Computed values

Q: What does PBEsol give for SiTaZr [I4/mmm, tetragonal]?
A: The elastic constant C33 is 345.1 GPa, the elastic constant C44 is 86.52 GPa and the ν_VRH is 0.324.

Task: estimate the PBEsol result for As4Co4S3Se [R3, rhombohedral].
Answer: elastic constant C33 277.8 GPa, elastic constant C44 131.3 GPa, highest zone-center phonon frequency of the computed cell 380.7 cm⁻¹, ν_VRH 0.202, polycrystalline longitudinal sound velocity 6.676 km s⁻¹ and transverse elastic wave velocity in the polycrystal 4.080 km s⁻¹

Task: estimate the r2SCAN result for Hf2TaC3 [P-3m1].
Answer: elastic constant C33 558.4 GPa, elastic constant C44 229.4 GPa, ν_VRH 0.192, polycrystalline longitudinal sound velocity 6.574 km s⁻¹, transverse elastic wave velocity in the polycrystal 4.059 km s⁻¹ and Debye temperature from elastic wave velocities 583.1 K

Q: What does HSE06 give for GeSc2Te [P63/mmc, hexagonal]?
A: The elastic constant C33 is 128.2 GPa, the elastic constant C44 is 58.77 GPa, the ν_VRH is 0.239, the polycrystalline longitudinal sound velocity is 5.139 km s⁻¹, the transverse elastic wave velocity in the polycrystal is 3.011 km s⁻¹ and the Debye temperature from elastic wave velocities is 348.0 K.

Q: What does PBEsol give for AlNi2W [P63/mmc, hexagonal]?
A: The elastic constant C33 is 448.6 GPa, the elastic constant C44 is 94.74 GPa, the ν_VRH is 0.302, the polycrystalline longitudinal sound velocity is 5.850 km s⁻¹, the transverse elastic wave velocity in the polycrystal is 3.115 km s⁻¹ and the Debye temperature from elastic wave velocities is 444.1 K.

Task: estimate the PBEsol result for InOSe2Y [P4/nmm, tetragonal].
Answer: elastic constant C33 114.0 GPa, elastic constant C44 21.23 GPa, ν_VRH 0.312, polycrystalline longitudinal sound velocity 4.478 km s⁻¹, transverse elastic wave velocity in the polycrystal 2.342 km s⁻¹ and Debye temperature from elastic wave velocities 284.0 K

Q: What does PBEsol give for InGa5As6 [P31m]?
A: The elastic constant C33 is 144.5 GPa, the elastic constant C44 is 31.53 GPa, the ν_VRH is 0.256, the empirically estimated Vickers hardness is 5.863 GPa, the polycrystalline longitudinal sound velocity is 4.691 km s⁻¹ and the transverse elastic wave velocity in the polycrystal is 2.686 km s⁻¹.

Q: What does PBEsol give for ordered IrIn0.5Ga0.5 [P4/mmm, tetragonal]?
A: The elastic constant C33 is 285.9 GPa, the elastic constant C44 is 79.95 GPa, the ν_VRH is 0.339, the polycrystalline longitudinal sound velocity is 4.560 km s⁻¹, the transverse elastic wave velocity in the polycrystal is 2.252 km s⁻¹ and the Debye temperature from elastic wave velocities is 304.3 K.

Task: estimate the optB88-vdW result for Cd2Cl7Rb3 [I4/mmm, tetragonal].
Answer: elastic constant C33 45.94 GPa, elastic constant C44 6.49 GPa, ν_VRH 0.321, polycrystalline longitudinal sound velocity 3.462 km s⁻¹, transverse elastic wave velocity in the polycrystal 1.778 km s⁻¹ and Debye temperature from elastic wave velocities 189.7 K

Q: What does PBEsol give for ordered CGe0.5Si4.5 [P3m1, trigonal]?
A: The elastic constant C33 is 274.3 GPa, the elastic constant C44 is 55.14 GPa, the ν_VRH is 0.253, the empirically estimated Vickers hardness is 9.179 GPa, the polycrystalline longitudinal sound velocity is 8.001 km s⁻¹ and the transverse elastic wave velocity in the polycrystal is 4.602 km s⁻¹.

Q: What does PBEsol give for LuN4Sc3 [P4/mmm, tetragonal]?
A: The elastic constant C33 is 423.5 GPa, the elastic constant C44 is 162.0 GPa, the ν_VRH is 0.187, the polycrystalline longitudinal sound velocity is 8.018 km s⁻¹, the transverse elastic wave velocity in the polycrystal is 4.975 km s⁻¹ and the Debye temperature from elastic wave velocities is 719.8 K.

Q: What does PBEsol give for HfTiIr2Cu2Ga2 [P-4m2]?
A: The elastic constant C33 is 204.1 GPa, the elastic constant C44 is 66.69 GPa, the ν_VRH is 0.422, the polycrystalline longitudinal sound velocity is 4.308 km s⁻¹, the transverse elastic wave velocity in the polycrystal is 1.586 km s⁻¹ and the Debye temperature from elastic wave velocities is 220.1 K.

Q: What does PBEsol give for AlB7N4P4 [P3m1, trigonal]?
A: The elastic constant C33 is 578.3 GPa, the elastic constant C44 is 123.1 GPa, the ν_VRH is 0.224, the polycrystalline longitudinal sound velocity is 11.07 km s⁻¹, the transverse elastic wave velocity in the polycrystal is 6.603 km s⁻¹ and the Debye temperature from elastic wave velocities is 1033 K.

Q: What does PBEsol give for Ba3O9Sc4 [R-3m, rhombohedral]?
A: The elastic constant C33 is 275.8 GPa, the elastic constant C44 is 45.61 GPa, the ν_VRH is 0.280, the polycrystalline longitudinal sound velocity is 6.367 km s⁻¹, the transverse elastic wave velocity in the polycrystal is 3.522 km s⁻¹ and the Debye temperature from elastic wave velocities is 483.4 K.

Q: What does LDA give for LaAsO3 [R3m]?
A: The elastic constant C33 is 23.23 GPa, the elastic constant C44 is 13.46 GPa, the ν_VRH is 0.382, the polycrystalline longitudinal sound velocity is 3.728 km s⁻¹, the transverse elastic wave velocity in the polycrystal is 1.627 km s⁻¹ and the Debye temperature from elastic wave velocities is 205.4 K.

Q: What does PBEsol give for CSn11 [P3m1, trigonal]?
A: The elastic constant C33 is 99.90 GPa, the elastic constant C44 is 18.02 GPa, the ν_VRH is 0.313, the empirically estimated Vickers hardness is 2.925 GPa, the polycrystalline longitudinal sound velocity is 3.514 km s⁻¹ and the transverse elastic wave velocity in the polycrystal is 1.832 km s⁻¹.

Q: What does PBEsol give for LiMoNaO4 [I-4, tetragonal]?
A: The elastic constant C33 is 35.96 GPa, the elastic constant C44 is 10.29 GPa, the ν_VRH is 0.376, the polycrystalline longitudinal sound velocity is 3.810 km s⁻¹, the transverse elastic wave velocity in the polycrystal is 1.697 km s⁻¹ and the Debye temperature from elastic wave velocities is 225.7 K.

Task: estimate the PBEsol result for CNTiV [P4mm, tetragonal].
Answer: elastic constant C33 632.1 GPa, elastic constant C44 177.4 GPa, ν_VRH 0.227, polycrystalline longitudinal sound velocity 10.03 km s⁻¹, transverse elastic wave velocity in the polycrystal 5.961 km s⁻¹ and Debye temperature from elastic wave velocities 942.0 K

Task: estimate the PBEsol result for ordered Mg0.25Hg0.75O [I4/mmm, tetragonal].
Answer: elastic constant C33 118.4 GPa, elastic constant C44 28.36 GPa, ν_VRH 0.394, polycrystalline longitudinal sound velocity 3.897 km s⁻¹, transverse elastic wave velocity in the polycrystal 1.633 km s⁻¹ and Debye temperature from elastic wave velocities 231.3 K

Q: What does LDA give for Bi4CdPb2Zn [I-4, tetragonal]?
A: The elastic constant C33 is 53.36 GPa, the elastic constant C44 is 17.98 GPa, the ν_VRH is 0.348, the polycrystalline longitudinal sound velocity is 2.636 km s⁻¹, the transverse elastic wave velocity in the polycrystal is 1.272 km s⁻¹ and the Debye temperature from elastic wave velocities is 129.8 K.

Q: What does HSE06 give for NTi6 [P-31m, trigonal]?
A: The elastic constant C33 is 316.8 GPa, the elastic constant C44 is 85.79 GPa, the ν_VRH is 0.244, the polycrystalline longitudinal sound velocity is 7.687 km s⁻¹, the transverse elastic wave velocity in the polycrystal is 4.475 km s⁻¹ and the Debye temperature from elastic wave velocities is 597.0 K.

Task: estimate the PBEsol result for CdCl6CsSc [P312, trigonal].
Answer: elastic constant C33 16.96 GPa, elastic constant C44 6.07 GPa, ν_VRH 0.337, polycrystalline longitudinal sound velocity 2.912 km s⁻¹, transverse elastic wave velocity in the polycrystal 1.443 km s⁻¹ and Debye temperature from elastic wave velocities 150.9 K

Q: What does PBEsol give for AgLa3Mg2 [P4/mmm, tetragonal]?
A: The elastic constant C33 is 47.63 GPa, the elastic constant C44 is 30.42 GPa, the Drude ħω_p (rms average over x, y and z) is 3.426 eV, the basal-plane Drude plasma energy ħω_p is 3.561 eV, the Drude plasma energy ħω_p along the c axis is 3.139 eV and the (ρλ)_avg over directions is 15.37 10⁻¹⁶ Ω m².

Q: What does PBEsol give for AsISn2 [R-3m, rhombohedral]?
A: The elastic constant C33 is 58.29 GPa, the elastic constant C44 is 30.71 GPa, the ν_VRH is 0.287, the polycrystalline longitudinal sound velocity is 3.393 km s⁻¹, the transverse elastic wave velocity in the polycrystal is 1.856 km s⁻¹ and the Debye temperature from elastic wave velocities is 196.0 K.

Q: What does LDA give for Mg4Sb2O [I4/mmm]?
A: The elastic constant C33 is 125.8 GPa, the elastic constant C44 is 27.58 GPa, the ν_VRH is 0.286, the polycrystalline longitudinal sound velocity is 5.069 km s⁻¹, the transverse elastic wave velocity in the polycrystal is 2.777 km s⁻¹ and the Debye temperature from elastic wave velocities is 349.0 K.

Q: What does PBEsol give for Ga3NiSc3Si2 [P-62m, hexagonal]?
A: The elastic constant C33 is 200.2 GPa, the elastic constant C44 is 100.7 GPa, the ν_VRH is 0.244, the polycrystalline longitudinal sound velocity is 6.171 km s⁻¹, the transverse elastic wave velocity in the polycrystal is 3.589 km s⁻¹ and the Debye temperature from elastic wave velocities is 471.7 K.

Q: What does PBEsol give for PS2Y3 [P-3m1, trigonal]?
A: The elastic constant C33 is 147.2 GPa, the elastic constant C44 is 84.11 GPa, the Drude ħω_p (rms average over x, y and z) is 5.639 eV, the basal-plane Drude plasma energy ħω_p is 5.718 eV, the Drude plasma energy ħω_p along the c axis is 5.477 eV and the (ρλ)_avg over directions is 13.40 10⁻¹⁶ Ω m².

Task: estimate the PBEsol result for AgPt5Ta2 [P4/mmm, tetragonal].
Answer: elastic constant C33 405.9 GPa, elastic constant C44 140.0 GPa, ν_VRH 0.321, polycrystalline longitudinal sound velocity 4.676 km s⁻¹, transverse elastic wave velocity in the polycrystal 2.403 km s⁻¹ and Debye temperature from elastic wave velocities 321.4 K

Q: What does rev-vdW-DF2 give for BPtRh2Y [P4/mmm, tetragonal]?
A: The elastic constant C33 is 370.2 GPa, the elastic constant C44 is 56.31 GPa, the ν_VRH is 0.318, the polycrystalline longitudinal sound velocity is 5.207 km s⁻¹, the transverse elastic wave velocity in the polycrystal is 2.691 km s⁻¹ and the Debye temperature from elastic wave velocities is 364.1 K.

Task: estimate the HSE06+D3(BJ) result for Hf2TiSe6 [R-3].
Answer: elastic constant C33 61.39 GPa, elastic constant C44 20.44 GPa and ν_VRH 0.199

Task: estimate the PBEsol result for As2ScTi2Zr [I4mm, tetragonal].
Answer: elastic constant C33 262.2 GPa, elastic constant C44 83.61 GPa, ν_VRH 0.256, polycrystalline longitudinal sound velocity 6.159 km s⁻¹, transverse elastic wave velocity in the polycrystal 3.528 km s⁻¹ and Debye temperature from elastic wave velocities 451.9 K

Q: What does PBEsol give for Na2O4RbSb [I-42m, tetragonal]?
A: The elastic constant C33 is 38.92 GPa, the elastic constant C44 is 17.78 GPa, the ν_VRH is 0.295, the polycrystalline longitudinal sound velocity is 4.045 km s⁻¹, the transverse elastic wave velocity in the polycrystal is 2.179 km s⁻¹ and the Debye temperature from elastic wave velocities is 281.5 K.